Computed values

Task: estimate the DFT (PBEsol) result for the Pt vacancy on Si-terminated I4/mmm Pt2Si(110) (ideal cut, lowest-energy termination) (remark: not checked against measurements).
Answer: E_f^eff at 300 °C (relative to stoichiometric bulk) 0.59 eV